DFT results

At the SevenNet-l3i5 (machine-learned potential) level, Sr4NbSb3O14 (space group Cm) shows a cell volume per atom of 14.6 Å^3/atom.
According to PET-OMAD-S (machine-learned potential), SrMoS4 (space group I41/amd) has a cell volume per atom of 28.0 Å^3/atom.
According to AM05, CdPb4Se3Te2 (space group Cm) has a cell volume per atom of 29.5 Å^3/atom.
At the rev-vdW-DF2 level, Ga4N2PSb (space group R3m) shows a cell volume per atom of 17.4 Å^3/atom.